With PBE0, we obtain for CsLiCu2Br4 (space group I222) a volume per atom of 33.9 Å3/atom.
With rVV10, we obtain for HRhS2 (space group Pmn21) (+1% biaxial strain in the (010) plane) (remark: without LO-TO splitting) a highest-frequency Γ mode without LO–TO splitting of 2497 cm⁻¹.
With LDA (VWN)+SOC, we obtain for 1T-PtSe2 (space group P-3m1) (+2.25% shear strain between [11-20] and [0001]) a mean density of states in a window of roughly ±0.2 eV centred on EF of 0.245 states/eV per atom and a Fermi-surface average of vF of 3.679 10⁵ m/s.
With DFT (PBEsol), we obtain for Ba3SrTa2O9 (space group P-3m1, trigonal) ((0001) plane strained biaxially by +2%) a frequency of the lowest Γ-point optical mode (negative values denote imaginary frequencies) of -108.3 cm⁻¹, a direction-averaged optical dielectric constant of 4.501, a directionally averaged long-wavelength refractive index of 2.122 and a birefringence (ne − no) of -0.066.
Calculations on HgGaBr (space group P3m1, trigonal) (at the lattice parameters of HgGaCl) with DFT (LDA) yield a mean density of states in a window of roughly ±0.2 eV centred on EF of 0.035 states/eV per atom.
With LAK, we obtain for MnP-type NiSi (space group Pnma, orthorhombic) ((001) plane strained biaxially by +1.5%) a mean density of states in a window of roughly ±0.2 eV centred on EF of 0.287 states/eV per atom, a strain energy per atom of 4.965 meV per atom and an avg. in-plane stress (+ = tension) of 3.853 GPa.
With DFT (r2SCAN), we obtain for β-ZrSi (space group Cmcm, orthorhombic) ((010) plane strained biaxially by +1%) a longest center-to-vertex distance in the Si coordination polyhedron of 2.913 Å and a relative change in the (010) interplanar spacing of -0.398 %.
With PET-OMat-S+D3(BJ) (machine-learned potential), we obtain for In2AlGaS4 (space group C2, monoclinic) a highest Γ-point phonon frequency of the simulation cell of 453.4 cm⁻¹ and an alloy formation enthalpy from the P-1 parent compounds InAlS2 and InGaS2 of 1.407 meV per atom.
Calculations on MgLaY (space group I4mm, tetragonal) with r2SCAN+SOC yield a volume per atom of 31.4 Å3/atom.
With BEEF-vdW, we obtain for ScHf3O2S2 (space group P3m1, trigonal) a computed bandgap of 0.00 eV.
Calculations on LaHfNbO6 (space group P-31c, trigonal) ((0001) plane strained biaxially by +0.5%) with DFT (r2SCAN) yield a static dielectric constant ε0 of 30.1.
With rVV10, we obtain for Pt2S2SeTe (space group P3m1, trigonal) a frequency of the lowest Γ-point optical mode (negative values denote imaginary frequencies) of 32.18 cm⁻¹.
With DFT (r2SCAN), we obtain for Ga4AlP2Sb3 (space group Cm) an a-axis lattice constant of 13.70 Å, a cell length b of 4.149 Å, a c of 10.17 Å, a theoretical density of 4.842 g/cm³, a mean NN distance of 2.483 Å and a β (conventional cell) of 119.5 degrees.
Calculations on ScGaAl2N4 (space group P3m1, trigonal) (uniaxially strained by -0.5% along [0001]) with DFT (r2SCAN) yield an average transverse strain of 0.130 %.
Calculations on La2CuZn (space group R3m, rhombohedral) with rVV10+SOC yield a mean density of states in a window of roughly ±0.2 eV centred on EF of 1.111 states/eV per atom.
With PET-OMat-S+D3(BJ) (machine-learned potential), we obtain for LiGeP (space group P3m1, trigonal) a B0 of 44 GPa.
Calculations on CaBi2 (space group Cmcm, orthorhombic) with DFT (r2SCAN) yield a mean density of states in a window of roughly ±0.2 eV centred on EF of 0.317 states/eV per atom.
With DFT (PBEsol), we obtain for CsLiI2 (space group P4/nmm, tetragonal) (uniaxially strained by -1.5% along [001]) a computed bandgap of 3.61 eV.
Calculations on Cu2ZnGeTe4 (space group I-42m, tetragonal) (uniaxially strained by +0.75% along [100]) with DFT (r2SCAN) yield a c of 11.95 Å, a theoretical density of 5.905 g/cm³, a mean NN distance of 2.582 Å, a minimum first-shell distance around Cu of 2.556 Å, a longest center-to-vertex distance in the Cu coordination polyhedron of 2.556 Å and an average transverse strain of -0.266 %. As measured, unstrained Cu2ZnGeTe4 (I-42m) has c = 11.848 Å (reported as stannite, Cu/Zn disorder likely, X-ray diffraction). As measured, unstrained Cu2ZnGeTe4 (stannite, I-42m) has a density of 6.067 g/cm³ (300 K, X-ray).
With hybrid DFT (HSE06), we obtain for Ga4Ge2TeSe (space group I-4, tetragonal) a highest Γ-point phonon frequency of the simulation cell of 294.9 cm⁻¹ and an alloy formation enthalpy from the I-42d parent compounds Ga2GeTe and Ga2GeSe of 8.660 meV per atom.
Calculations on TiOsIrAl (space group F-43m, cubic) with PET-OMAD-S+D3(BJ) (machine-learned potential) yield a volume per atom of 13.5 Å3/atom.
Calculations on GeSSe (space group I2_12_12_1, orthorhombic) with PET-OMAD-S (machine-learned potential) yield a frequency of the lowest Γ-point optical mode (negative values denote imaginary frequencies) of 47.66 cm⁻¹.
With WC, we obtain for MgHgS2 (space group R-3m, rhombohedral) a computed bandgap of 1.54 eV.
With N12, we obtain for PbO2 (space group C2/m) a mean density of states in a window of roughly ±0.4 eV centred on EF of 0.444 states/eV per atom.